DFT results

crystal  space group  system  method  remark  result
ordered Ge₀.₅Si₀.₅O₂ (001) surface  P2₁/c, no. 14  film 9.4 angstroms in thickness  DFT (PBEsol)  -  avg. NN distance rNN 1.732 Å; vertical distance between the film's topmost and bottommost nuclei 8.797 Å; minimum interatomic distance 1.639 Å
CsKH2  R-3m  Ba substituting for Cs, 1 in 7  hybrid DFT (HSE06)  doubtful: the k-mesh, or the interpolation on it, may be too coarse  M_tot per cell 0.000 μB; maximum local spin moment 0.000 μB
MoCo  -  (101) film, about 8 Å thick ({111} on the underlying cubic axes), with Ir for the outermost Co  r²SCAN+SOC  -  electron work function 5.27 eV
PtPdGeSi (100) surface  Pmn2₁, no. 31  film 3.6 angstroms in thickness  DFT (PBE)  -  density of states within about 0.2 eV of the Fermi energy 0.573 states/eV per atom